Calculated properties

Zr₃Zn₂In (P4/mmm); GGA-PBEsol; N(E) within ~0.2 eV of EF: 0.805 states/eV per atom; isotropic shear modulus μ (Hill approximation): 47.96 GPa; Young's modulus (Voigt–Reuss–Hill average): 125.4 GPa; C11: 144.7 GPa; C12: 88.05 GPa; C13: 89.61 GPa
Ca₂MgPd₂ (Immm), +2.4% equibiaxial strain in (001), other strain components zero; GGA-PBEsol (remark: without LO-TO splitting); highest optical phonon frequency at Γ: 255 cm^-1
CaF2 (Pnma); GGA-PBEsol; incompressibility: 78 GPa; vs experimental value: bulk modulus 74 GPa (α-PbCl2 type, high-pressure phase, zero-pressure value from equation of state, bulk material)
NaLi₂Bi (R3m); GGA-PBEsol; incompressibility: 16 GPa